First-principles data

* Ge dangling-bond centre with two Ge and one Si neighbours near the interface of SiO2 and relaxed Si0.25Ge0.75(001), 0.5 Å into the Si0.25Ge0.75 from interface 2, total charge 0, reaction: Ge• + H2 → Ge-H + H: r2SCAN meta-GGA (remark: one path at one site in one model; the released atom ends up bonded, not free; more than one step, with one saddle converged; the same calculation in HSE06 missed its lab check) energy at the top of the minimum-energy path relative to the unreacted neutral dangling bond and isolated H2 1.42 eV
* Ge dangling bond with three Ge back-bonds in the near-interface region of Ge(001) covered by HfO2, 0.7 Å into the Ge from interface 2, the lower (001) face of Ge against HfO2, total charge 0, reaction: Ge• + H2 → Ge-H + H: r2SCAN meta-GGA (remark: one path at one site in one model; the released atom ends up bonded, not free; an end point may not be fully relaxed; more than one step, with one saddle converged; not checked against measurements) energy at the top of the minimum-energy path relative to the unreacted neutral dangling bond and isolated H2 1.32 eV
* an N dangling bond (backed by two Al and one Ga) near the interface of Si3N4 on the polar faces of Al0.25Ga0.75N, 0.8 Å into the Al0.25Ga0.75N from interface 2, the N face, (000-1), of Al0.25Ga0.75N against Si3N4, total charge 0, reaction: N• + H2 → N-H + H: HSE06 hybrid DFT (remark: one path at one site in one model; the released atom ends up bonded, not free; not checked against measurements) energy at the top of the minimum-energy path relative to the unreacted neutral dangling bond and isolated H2 0.41 eV, ΔE_rxn (separated reactants → separated products) -0.30 eV
* Si DB backed by three N atoms near the GaN(1-100)/Si3N4 interface, 5.0 Å into the amorphous Si3N4 from interface 2, total charge 0, reaction: Si• + H2 → Si-H + H: r²SCAN+rVV10 (remark: one path at one site in one model; the released atom ends up bonded, not free; an end point may not be fully relaxed; the bonds that change differ from those named; more than one step, with one saddle converged; not checked against measurements) energy at the top of the minimum-energy path relative to the unreacted neutral dangling bond and isolated H2 0.92 eV
* germanium dangling bond with three oxygen neighbors close to the interface of nitrided GeO2 with Ge(001), 5.1 Å into the amorphous GeO2 from interface 1, total charge 0, reaction: Ge• + H2 → Ge-H + H: LC-ωPBE (remark: one path at one site in one model; a doubtful saddle; no saddle lies above both ends; not checked against measurements) energy at the top of the minimum-energy path relative to the unreacted neutral dangling bond and isolated H2 0.94 eV
* near-interface Si dangling bond with two C and one N back-bonds at nitrided SiO2 on 4H-SiC(11-20), 0.6 Å into the 4H-SiC from interface 2, total charge 0, reaction: Si• + H2 → Si-H + H: RPBE (remark: one path at one site in one model; a doubtful saddle; no saddle lies above both ends; the same calculation in HSE06 missed its lab check) energy at the top of the minimum-energy path relative to the unreacted neutral dangling bond and isolated H2 1.34 eV
* threefold-coordinated N with a dangling bond (bonded to three Ga) near SiO2/Al0.25Ga0.75N interfaces on polar Al0.25Ga0.75N faces, 0.9 Å into the Al0.25Ga0.75N from interface 2, the N face, (000-1), of Al0.25Ga0.75N against SiO2, total charge 0, reaction: N• + H2 → N-H + H: HISS (remark: one path at one site in one model; a route with other bond changes is lower; a higher saddle may be missing; not checked against measurements) energy at the top of the minimum-energy path relative to the unreacted neutral dangling bond and isolated H2 1.05 eV
* near-interfacial N-centered dangling bond in Al2O3-on-Al0.25Ga0.75N(0001) (back-bond atoms: 2 Ga, 1 Al), 1.1 Å into the Al0.25Ga0.75N from interface 2, the N face, (000-1), of Al0.25Ga0.75N against Al2O3, total charge 0, reaction: N• + H2 → N-H + H: r²SCAN+rVV10 (remark: one path at one site in one model; a doubtful saddle; no saddle lies above both ends; not checked against measurements) energy at the top of the minimum-energy path relative to the unreacted neutral dangling bond and isolated H2 0.67 eV
* In dangling bond with two As and one O back bonds near the interface between Al2O3 and In-terminated InAs(001), 0.7 Å into the InAs from interface 2, the lower cation-terminated (001) face of InAs against Al2O3, total charge 0, reaction: In• + H2 → In-H + H: HISS (remark: one path at one site in one model; the released atom ends up bonded, not free; not checked against measurements) energy at the top of the minimum-energy path relative to the unreacted neutral dangling bond and isolated H2 2.13 eV, energy of the final state with respect to the neutral dangling bond plus free H2 2.04 eV, ΔE_rxn (separated reactants → separated products) 1.93 eV
* threefold-coordinated N with a dangling bond (bonded to three Ga) near SiO2/GaN interfaces on polar GaN faces, 0.9 Å into the GaN from interface 2, the N face, (000-1), of GaN against SiO2, total charge 0, reaction: N• + H2 → N-H + H: r²SCAN+rVV10 (remark: one path at one site in one model; a higher saddle may be missing; not checked against measurements) energy at the top of the minimum-energy path relative to the unreacted neutral dangling bond and isolated H2 1.00 eV
* arsenic dangling bond backed by two gallium atoms in the vicinity of the interface of Al2O3 with arsenic-terminated GaAs(001), 0.7 Å into the GaAs from interface 1, the upper As-terminated (001) face of GaAs against Al2O3, total charge 0, reaction: As• + H2 → As-H + H: HSE06 hybrid DFT (remark: one path at one site in one model; a route with other bond changes is lower; the released atom ends up bonded, not free; not checked against measurements) energy at the top of the minimum-energy path relative to the unreacted neutral dangling bond and isolated H2 0.76 eV
* SiO2 on Si0.5Ge0.5(001) coherently strained to Si, Si dangling bond (backed by two Si and one Ge, a centre of the Pb family) near the interface, 0.9 Å into the Si0.5Ge0.5 from interface 1, total charge 0, reaction: Si• + H2 → Si-H + H: HISS (remark: one path at one site in one model; the released atom ends up bonded, not free; the same calculation in HSE06 missed its lab check) energy at the top of the minimum-energy path relative to the unreacted neutral dangling bond and isolated H2 1.16 eV, ΔE_rxn (separated reactants → separated products) 1.03 eV
* Si2=N• dangling bond near the Si3N4/Si(001) interface, 4.4 Å into the amorphous Si3N4 from interface 1, total charge 0, reaction: N• + H2 → N-H + H: HSE06 hybrid DFT (remark: one path at one site in one model; not checked against measurements) energy at the top of the minimum-energy path relative to the unreacted neutral dangling bond and isolated H2 0.68 eV, ΔE_rxn (separated reactants → separated products) -0.08 eV
* undercoordinated Si atom with three Si neighbours near the interface of a HfO2/SiO2 stack on Si(001), 0.6 Å into the Si from interface 4, the lower (001) face of Si against SiO2, total charge 0, reaction: Si• + H2 → Si-H + H: RPBE (remark: one path at one site in one model; the released atom ends up bonded, not free; an end point may not be fully relaxed; more than one step, with one saddle converged; the same calculation in HSE06 missed its lab check) energy at the top of the minimum-energy path relative to the unreacted neutral dangling bond and isolated H2 1.67 eV
* near-interface N-Ga3 dangling bond for Al2O3 on GaN(0001), 1.1 Å into the GaN from interface 2, the N face, (000-1), of GaN against Al2O3, total charge 0, reaction: N• + H2 → N-H + H: RPBE (remark: one path at one site in one model; the released atom ends up bonded, not free; a doubtful saddle; no saddle lies above both ends; not checked against measurements) energy at the top of the minimum-energy path relative to the unreacted neutral dangling bond and isolated H2 1.05 eV
* silicon dangling bond backed by two Si and one Ge near the interface of HfO2/SiO2 on Si0.5Ge0.5(001) biaxially strained to Si, 0.6 Å into the Si0.5Ge0.5 from interface 4, the lower (001) face of Si0.5Ge0.5 against SiO2, total charge 0, reaction: Si• + H2 → Si-H + H: HISS (remark: one path at one site in one model; the released atom ends up bonded, not free; more than one step, with one saddle converged; the same calculation in HSE06 missed its lab check) energy at the top of the minimum-energy path relative to the unreacted neutral dangling bond and isolated H2 1.35 eV
* near-interface trivalent germanium (two Ge back bonds, one O back bond), Al2O3 on Ge(001), 0.3 Å into the Ge from interface 2, the lower (001) face of Ge against Al2O3, total charge 0, reaction: Ge• + H2 → Ge-H + H: r²SCAN+rVV10 (remark: one path at one site in one model; the released atom ends up bonded, not free; an end point may not be fully relaxed; more than one step, with one saddle converged; not checked against measurements) energy at the top of the minimum-energy path relative to the unreacted neutral dangling bond and isolated H2 1.12 eV
* Si dangling bond with three Si back-bonds in the near-interface region of Si(001) covered by SiO2, 0.7 Å into the Si from interface 2, total charge 0, reaction: Si• + H2 → Si-H + H: HISS (remark: one path at one site in one model; the released atom ends up bonded, not free; an end point may not be fully relaxed; more than one step, with one saddle converged; the same calculation in HSE06 missed its lab check) energy at the top of the minimum-energy path relative to the unreacted neutral dangling bond and isolated H2 1.17 eV
* a C dangling bond (backed by three Si) near the interface of Al2O3 on 4H-SiC(0001), 0.9 Å into the 4H-SiC from interface 2, the C face, (000-1), of 4H-SiC against Al2O3, total charge 0, reaction: C• + H2 → C-H + H: r2SCAN meta-GGA (remark: one path at one site in one model; the released atom ends up bonded, not free; the same calculation in HSE06 missed its lab check) energy at the top of the minimum-energy path relative to the unreacted neutral dangling bond and isolated H2 0.90 eV, ΔE_rxn (separated reactants → separated products) 0.45 eV
* a Si dangling bond (backed by two Si and one Ge) near the interface of HfO2/SiO2 on Si0.75Ge0.25(001) strained to Si, 0.4 Å into the Si0.75Ge0.25 from interface 1, the upper (001) face of Si0.75Ge0.25 against SiO2, total charge 0, reaction: Si• + H2 → Si-H + H: r2SCAN meta-GGA (remark: one path at one site in one model; the released atom ends up bonded, not free; a higher saddle may be missing; the same calculation in HSE06 missed its lab check) energy at the top of the minimum-energy path relative to the unreacted neutral dangling bond and isolated H2 1.14 eV
* near-interface Si dangling bond with three O back-bonds at SiO2/Si-strained Si0.75Ge0.25(110), 4.3 Å into the amorphous SiO2 from interface 2, total charge 0, reaction: Si• + H2 → Si-H + H: r²SCAN+rVV10 (remark: one path at one site in one model; the same calculation in HSE06 missed its lab check) energy at the top of the minimum-energy path relative to the unreacted neutral dangling bond and isolated H2 0.44 eV, ΔE_rxn (separated reactants → separated products) 0.40 eV